DFT results

LiMnSnO4 (Pmc21), spins ferromagnetic by GGA-PBEsol → unit-cell edge length a 3.007 Å, cell parameter along the b axis 5.413 Å, unit-cell parameter c 9.605 Å, ρ_calc 5.196 g/cm^3, ⟨d_NN⟩ 1.952 Å
SnLiS3 (P4mm, #99) by MACE-MPA-0 (machine-learned potential) → cell volume per atom 24.1 Å³/atom
B3 silver chloride, uniaxial strain ε = +1% along [110] by GFN1-xTB (tight binding) → strain energy 0.144 meV atom⁻¹, uniaxial stress (tension positive) 0.168 GPa
NiRhHf4 (F-43m, #216) by GGA-PBE → highest spin moment of any atom 0.000 μ_B